{"formula": "heavily iodine-doped ZnO (P63mc, 6.25% of the oxygen replaced, 2.6×10²¹ dopant atoms/cm³)", "case": "periodically doped with neutral impurities, r2SCAN cell parameters from before doping, excluding SOC", "xc": "TASK on r²SCAN geometries", "remark": "not checked against measurements", "spectral weight retained by the unfolded band at E_F [%]": 63, "I character of the band at the Fermi surface [%]": 1.4, "Fermi-surface band character from the original atom on the dopant site, before substitution [%]": 3.6}
{"formula": "dried amorphous SiO2 with 1.4 × 10¹⁴ free OH/cm² and strained, exposed surface Si", "case": "AsH3 adsorbed, surface cell area 1.45 nm²", "xc": "transition-state theory on HSE06-D3(BJ)//r²SCAN+rVV10", "remark": "not checked against measurements; one patch of a glass that a learned potential made; the slab has a lower form", "Arrhenius E_a for molecular desorption at 250 °C [eV]": 0.38, "log10 of the rate constant for non-dissociative desorption in s⁻¹ at 150 °C": 10.6, "log10 of the rate constant for non-dissociative desorption in s⁻¹ at 250 °C": 11.4, "log10 of the rate constant for non-dissociative desorption in s⁻¹ at 350 °C": 12.0, "log10 of the rate constant for non-dissociative desorption in s⁻¹ at 450 °C": 12.4}
{"formula": "a single Mo adatom on Co(10-10)", "xc": "RPBE", "remark": "the same calculation in r2SCAN+rVV10 missed its lab check on metal adatoms; functionals disagree on its spin", "adatom adsorption energy, E_ads = E(slab+atom) − E(slab) − E(atom) [eV]": -3.822}
{"formula": "SiClN(CH3)2* fragmentation step giving N(CH3)2* + SiCl* on a NiSi(111) slab with an Ni/Si mixed termination", "xc": "r²SCAN+rVV10//rev-vdW-DF2", "remark": "not checked against measurements; the surface itself rearranges", "reaction energy with each species adsorbed separately [eV]": -0.30}
{"formula": "neutral complex [Zn(SO3)(H2O)5] in water", "case": "octahedral, singlet, ligand bound by 1 O; ligand, in any protonation state: sulfite", "xc": "ωB97M-V/SMD//B3LYP-D4 with 12 explicit outer waters", "total IAO charge of the explicit outer hydration shell [e]": 0.05}
{"formula": "SiH2(NMe2)2 adsorbed on Si(100)-(2×1), with one OH and one H on each dimer, and every OH on the same side of the row", "case": "intact molecule, surface coverage 0.85 nm^-2", "xc": "r²SCAN+rVV10", "net Bader charge of the adsorbate [e]": 0.09, "ΔE_vac on adsorption [eV]": -0.50}
{"formula": "CHCO* dissociation into CH* and CO* on Mo(321)", "xc": "r²SCAN+rVV10//rev-vdW-DF2", "remark": "the same calculation in rev-vdW-DF2 missed its lab check; the saddle has no imaginary mode on a rigid slab", "energy barrier for the surface reaction from the adsorbed initial state [eV]": 0.92}
{"formula": "monoclinic HfO4Zr", "sg": "Pc", "case": "Va_Zr, polar orthorhombic phase, Hf and Zr in alternate (001) planes, charge -4, atom: Zr with 7 O at 1.92 to 2.31 Å, 3.7 Å from the defect", "xc": "PBEsol ΔSCF on r²SCAN geometries", "remark": "such values missed their lab check, which had only other elements", "Zr 3d core-electron binding energy shift (ΔCEBE) relative to the pristine lattice [eV]": -0.82}
{"formula": "charge-compensated Ba-doped tetragonal ZrO2 (P42/nmc) with Ba on 3.12% of cation sites and vacancies on 1.56% of O sites", "case": "film constrained in plane to the (111) net of the polar phase, biaxially strained by +2%, own lowest-energy orientation, alloy modeled by one Zr31BaO63 SQS", "xc": "DFT-PBEsol", "remark": "not checked against measurements; the tetragonal cell is distorted, and is tetragonal only on average", "direction-averaged optical permittivity": 5.49}
{"formula": "In-Ga-O in the amorphous phase (In:Ga at. ratio 3:1)", "case": "O atom (bonded to 2 In and 1 Ga; 3.22 Å from the defect) at interstitial H (charge +1; as a hydroxyl; nearest metals Ga at 2.4 Å, In at 2.5 Å, Ga at 2.5 Å, In at 2.6 Å and In at 3.3 Å)", "xc": "DFT (r2SCAN)", "remark": "not checked against measurements; a learned potential made the glass; without the cell's charged background, about 0.2 eV higher per unit of positive charge; with the core hole its sign may differ", "initial-state oxygen 1s core-electron binding energy minus its mean value in the film without defects [eV]": -0.19, "initial-state oxygen 1s core-electron binding energy minus that of the same atom without the defect [eV]": 0.12}
{"formula": "low-density non-crystalline InGaZnO4 (mass density 5.53 g/cm³)", "case": "O atom (bonded to 1 In, 1 Ga and 1 Zn; to 1 In, 1 Ga and 2 Zn without the defect; 3.46 Å from the defect) at interstitial H (charge -1; as a hydroxyl; nearest metals Zn at 2.4 Å, Zn at 2.5 Å, Zn at 2.7 Å, In at 3.2 Å and Ga at 3.3 Å)", "xc": "DFT (r2SCAN)", "remark": "not checked against measurements; a learned potential made the glass; it may ionize in a larger cell; metals trap two of the electrons, and in HSE06 such forms are almost never as stable as charge +1; includes a lasting rearrangement of the glass; without the cell's charged background, about 0.2 eV higher per unit of positive charge; with the core hole its sign may differ", "initial-state oxygen 1s core-electron binding energy minus its mean value in the film without defects [eV]": -0.10, "initial-state oxygen 1s core-electron binding energy minus that of the same atom without the defect [eV]": -0.36}
{"formula": "a-Al2O3 with a surface OH coverage of 7.2 per nm²", "case": "reaction O-H* + HfCl4 → O-HfCl3* + HCl, 1.11 nm² slab cell, gas phase at 10 Pa", "xc": "transition-state theory on rev-vdW-DF2//r²SCAN+rVV10", "remark": "this method missed its lab check on sticking probabilities; includes a surface proton's move; one patch of a glass that a learned potential made; other bonds change too; the saddle may be that of another motion; the slab has a lower form", "log10 of the net rate per site in s⁻¹ at 150 °C, ignoring competing reactions": 4.1, "log10 of the net rate per site in s⁻¹ at 250 °C, ignoring competing reactions": 4.1, "log10 of the net rate per site in s⁻¹ at 350 °C, ignoring competing reactions": 4.1, "log10 of the net rate per site in s⁻¹ at 450 °C, ignoring competing reactions": 4.0}
{"formula": "hexafluorobutadiene adsorbed on θ-TaN(0001), with a full layer of NH in the places of the next N", "case": "intact molecule, surface coverage 1.12 nm^-2", "xc": "r²SCAN+rVV10", "remark": "an idealized termination", "deformation energy of the substrate [eV]": 0.02, "adsorbate contribution to the deformation energy [eV]": 0.06, "interaction energy between the distorted adsorbate and distorted surface [eV]": -0.59, "nonlocal dispersion contribution to the adsorption energy [eV]": -0.43}
{"formula": "zinc blende AsGa", "sg": "F-43m", "case": "W_i", "xc": "r²SCAN with HSE06 band edges", "remark": "a lower state may be missing; spin-orbit coupling matters here, and is left out; less sure for a partly filled d or f shell", "(2+/+) double donor level above the valence band [eV]": 0.40, "(2+/+) double donor level below the conduction band [eV]": 0.96, "(+/0) donor level above the valence band [eV]": 0.83, "(+/0) donor level below the conduction band [eV]": 0.53}
{"formula": "adsorbate-free W(110)", "case": "surface W atom (bonded to H and 10 W, and to C and Si of the adsorbate; 0.1 Å above the adsorbate-free surface's top heavy atom) beside reacted SiMe2(NMe2)2 (split into C5H15N2Si (on W) and CH3 (on W)), at a coverage of 0.88/nm²", "xc": "r²SCAN ΔSCF on r²SCAN+rVV10 geometries", "remark": "its lab check passed, but had no case like this; other products may be lower", "W 4f7/2 binding energy (referenced to the Fermi level, calibrated to one measured line) [eV]": 31.32, "W 4f7/2 binding energy shift relative to the substrate peak [eV]": -0.07, "W 4f7/2 CLS in the initial-state approximation, relative to the substrate peak [eV]": 0.07, "final-state contribution to the W 4f7/2 core-level shift relative to the substrate peak [eV]": -0.14}
{"formula": "GaMe3 adsorbed on Si0.5Ge0.5(100)-(2×1), with one H on each dimer atom", "case": "coverage 0.82 per nm², reacted: split into GaC2H6 (on Ge) and CH3 (on Si), 1 Ga-C bond opened", "xc": "HSE06-D3//r²SCAN+rVV10", "remark": "not checked against measurements; one random arrangement of the alloy; other products may be lower", "E_ads for reactive adsorption from the gas phase (negative if exothermic) [eV]": -0.95}
{"formula": "β-Ga2O3", "sg": "C2/m", "case": "Cr_Ga, Ga site, CN = 6 (O), d_avg = 2.00 Å, M = 2 μB (q = +1), 3 μB (q = 0)", "xc": "DD-r²SCAN", "remark": "the host also self-traps holes; such values missed their lab check", "vertical emission energy for radiative hole capture at charge state 0 [eV]": 0.49, "vertical hole photoionization energy of the defect in charge state +1 [eV]": 2.54}
{"formula": "decomposition step of surface-bound cyclic CH(CH2CH3)CH2CH2CH2CH2CH2 to cyclic C(CH2CH3)CH2CH2CH2CH2CH2 plus adsorbed H on Ru(10-11)", "xc": "r²SCAN+rVV10//rev-vdW-DF2", "remark": "the same calculation in rev-vdW-DF2 missed its lab check", "energy barrier for the surface reaction from the adsorbed initial state [eV]": 0.82, "transition-state energy relative to the gas-phase reactant [eV]": -0.38}
{"formula": "CoCl2 + SiH3 → CoCl + SiH3Cl (abstraction, gas phase)", "xc": "transition-state theory with Eckart tunneling on ωB97M-V//ωB97X-D3(BJ)", "remark": "not checked against measurements; in ωB97M-V at 300 °C it's limited by collisions, so only an upper bound; part of the path wasn't followed, so the barrier may be higher; overstated, as the saddle lies below the reactants", "log10 k_HPL at 100 °C (k in cm³/molecule/s)": -9.4, "log10 k_HPL at 200 °C (k in cm³/molecule/s)": -9.3, "log10 k_HPL at 300 °C (k in cm³/molecule/s)": -9.3, "log10 k_HPL at 400 °C (k in cm³/molecule/s)": -9.2}
{"formula": "CdTe", "sg": "F-43m", "case": "in tension along [111], other stresses relaxed", "xc": "RPBE", "remark": "not checked against measurements", "engineering tensile strain at peak stress [%]": 12.5}
{"formula": "gas-phase dissociative ionization e⁻ + MoCp(CO)2 → MoCp(CO)⁺ + CO + 2 e⁻", "xc": "ωB97M-V//ωB97X-D3(BJ)", "remark": "not checked against measurements; far from the other functionals", "thermochemical threshold at 0 K [eV]": 8.30}
{"formula": "a-TiO2 with a surface OH coverage of 4.1 per nm²", "case": "reaction O-H* + TiCl4 → O-TiCl3* + HCl at a full inhibitor layer of aniline (bound by aniline + OH* → C6H6N* + H2O; 2.7 per nm²), 1.46 nm² slab cell, gas phase at 10 Pa", "xc": "transition-state theory on rev-vdW-DF2//r²SCAN+rVV10", "remark": "not checked against measurements; one patch of a glass that a learned potential made; with estimated vibrations", "log10 of the net rate per site in s⁻¹ at 150 °C, ignoring competing reactions": 3.6, "log10 of the net rate per site in s⁻¹ at 250 °C, ignoring competing reactions": 4.2, "log10 of the net rate per site in s⁻¹ at 350 °C, ignoring competing reactions": 4.2}
{"formula": "La/Al co-doped SrTiO3 perovskite (1 La replacing Sr and 1 Al replacing Ti per 4 f.u.)", "case": "lowest-energy ordering found, film strained +2% biaxially in the (001) plane, symmetry P1, pseudocubic axes chosen so that a ≤ b", "xc": "DFT (LDA)", "remark": "not checked against measurements; functionals disagree on how polar it is; for one orientation of the dopants; its symmetry isn't settled; omits the quantum motion that keeps real SrTiO3 non-polar; includes local shifts around the defects", "site-averaged Ti polar displacement δ_a [Å]": 0.030, "mean polar off-centring of titanium along the b axis [Å]": 0.013, "mean Ti polar displacement along the c axis [Å]": 0.007}
{"formula": "cubic Cu", "sg": "Fm-3m", "case": "N interstitial at the (111) intrinsic stacking fault", "xc": "DFT (r2SCAN)", "Bader charge of N at the lowest-energy site in the fault [e]": -1.25, "d_NN(N), lowest-energy fault site [Å]": 1.917, "QTAIM charge of N at a site remote from the fault [e]": -1.26, "distance between N and its closest neighboring atom, far from the fault [Å]": 1.912, "V_rel (far from the fault) [Å3]": 9.9}
{"formula": "gaseous GeH2(NH2)2", "case": "name: diaminogermane", "xc": "ωB97M-V without VV10//ωB97X-D3(BJ)", "permanent dipole moment (PDM) [D]": 0.65}
{"formula": "the gas-phase dissociative ionization e⁻ + SF5Br → SF5 + Br⁺ + 2 e⁻", "xc": "B2GP-PLYP-D3(BJ)//ωB97X-D3(BJ)", "remark": "not checked against measurements", "thermochemical threshold at 0 K [eV]": 13.44}
{"formula": "In-Ga-O in the amorphous phase (In:Ga at. ratio 1:1)", "case": "H atom (neighbours Ga at 1.68 Å (which has 4 O), In at 1.92 Å (5 O); nearest O at 2.63 and 2.65 Å) at an O vacancy holding one H (charge +1; as H on metal; the missing O was bonded to 1 In and 3 Ga; nearest metals Ga at 1.8 Å, In at 2.0 Å, Ga at 2.5 Å, Ga at 2.7 Å and Ga at 3.0 Å)", "xc": "HSE06 on r²SCAN geometries", "remark": "such values missed their lab check, which had only other elements; a learned potential made the glass", "²H C_Q [MHz]": 0.083, "η (EFG)": 0.03}
{"formula": "aqueous InCl2(H2O)-AsH2 + HBr reaction (In–As cleavage, InAs cluster model)", "case": "3 additional explicit water molecules, 1 M preassociated etchant, incoming ligand binds to the metal first", "xc": "ωB97M-V/SMD//B3LYP-D4", "remark": "this method missed its lab check; the metal has fewer neighbors than in many solids, so may react far more easily than its film; the metal may hold too few waters; ωB97M-V's barriers on metals are below measured ones", "Gibbs free energy barrier at 25 °C (largest rise from the reactants or any preceding minimum) [kJ/mol]": 50.8, "log10 of the Eyring rate constant per bond (s⁻¹) at 25 °C and 1 M preassociated etchant": 3.9}
{"formula": "zinc blende BP", "sg": "F-43m", "case": "As_P", "xc": "hybrid DFT (HSE06)", "only stable charge state [e]": 0.00}
{"formula": "zincite (OZn)", "case": "Hf_Zn, q = +2, defect density 1×10²⁰ cm⁻³, RTA at 300 K, without phonon-carrier scattering", "xc": "HSE06 (partly with r²SCAN force constants) + T-matrix and Boltzmann transport", "remark": "the same calculation in r2SCAN missed its lab check on dopants that give free carriers; the defect's scattering is probably a little low; the change in the bonds probably reaches beyond the atoms calculated", "vibrational frequency below which modes carry 50% of the phonon heat flux [THz]": 2.0, "phonon mean free path at 50% cumulative thermal conductivity [nm]": 58}
{"formula": "dissociative ionization of gaseous InOBr into InBr + O⁺ + 2 e⁻ by electron impact", "xc": "B2GP-PLYP-D3(BJ)//ωB97X-D3(BJ)", "remark": "not checked against measurements", "thermochemical threshold at 0 K [eV]": 15.89}
{"formula": "single Au atom on free-standing monolayer 1H-WSe2 with a single W vacancy", "case": "binding site reached from above the sheet", "xc": "r²SCAN+rVV10", "Bader partial charge of gold [e]": -0.03, "Hirshfeld spin population of Au, N↑ − N↓ [Bohr magnetons]": 0.02, "M_tot [Bohr magnetons]": 1, "distance of closest approach between Au and Se atoms [Å]": 2.50, "distance of closest approach between Au and W atoms [Å]": 2.98}